DFT results

Q: What does r²SCAN give for a neutral lanthanum vacancy (VLa) (next to 1 Ge and 5 Se) in La5GeSe4 in I4/m, no. 87 (30-atom host supercell, chemical potentials taken from the elemental phases)?
A: The energy of formation is 2.77 eV.

Q: What does GGA-PBEsol give for Ti7Mn2 in C2/m?
A: The N(E) within ~0.2 eV of E_F is 1.058 states/eV per atom, the polycrystalline shear modulus in the Voigt-Reuss-Hill approximation is 56.23 GPa, the Hill-averaged Young's modulus is 148.4 GPa, the Poisson's ratio (Hill) is 0.320, the v_L (polycrystal) is 6.209 km/s and the polycrystalline shear wave velocity is 3.195 km/s.

Task: estimate the r²SCAN result for a selenium dopant on a tin site (SeSn) in copper tin telluride Cu2SnTe3 in Cm, no. 8 (1/5 substitution).
Answer: substitution energy E_sub 1.38 eV

Q: What does GGA-PBEsol give for YCuSTe(010) in P21/c, no. 14 (11.0 Å thick layer)?
A: The electron affinity χ is 4.78 eV.

Q: What does HISS give for the neutral argon interstitial (Ar_i) in Mg-Zn-Ga compound MgZnGa in C2/m, no. 12 (24-site supercell)?
A: The N(E) within ~0.4 eV of E_F is 0.253 states/eV per atom.

Q: What does HSE give for the lead tin selenide Pb5Sn2Se7 in C2/m, no. 12?
A: The calculated max. energy gap near E_F is 0.321 eV and the calculated E_LUMO − E_HOMO is 0.321 eV.

Task: estimate the r²SCAN result for the (110) surface of Co-Pt-Ni compound Co4Pt5Ni in P4/mmm, no. 123 (3.8 Å thick layer).
Answer: mean nearest-neighbour distance 2.557 Å, slab thickness between the outermost nuclei 1.885 Å and shortest interatomic distance 2.511 Å

Q: What does vdW-DF3-opt2 give for the lithium lead fluoride Li2PbF6 in P-31m, no. 162 (remark: doubtful)?
A: The hole effective mass (harmonic mean over directions) is 5.747 m₀.

Q: What does r²SCAN give for a sulfur dopant on a tellurium site (STe) in HgZn3Se3Te in P3m1, no. 156 (1/4 substitution)?
A: The unit-cell parameter a is 4.114 Å, the c is 13.71 Å, the mean dopant-site bond length (CN = 4) is 2.518 Å and the lattice volume change on a per-atom basis is -2.214 %.

Task: estimate the r²SCAN result for a hafnium dopant on a scandium site (HfSc) (site 2 of 2) in yttrium scandium indium nitride Y2Sc4InN7 in R-3m, no. 166 (1/12 substitution).
Answer: unit-cell parameter a 3.289 Å, mean dopant-site bond length (CN = 6) 2.248 Å and lattice volume change on a per-atom basis -0.055 %

Q: What does HSE give for a neutral indium vacancy (VIn) (12-fold site) in Rh-In compound Rh2In5 in C2/m, no. 12 (28-site supercell)?
A: The N(E) within ~0.4 eV of E_F is 0.241 states/eV per atom.

Q: What does HSE give for a cobalt dopant on a silicon site (CoSi) (site 2 of 7) in Ge7Si7C2 in P1, no. 1 (1/14 substitution)?
A: The calculated E_LUMO − E_HOMO is 0.000 eV.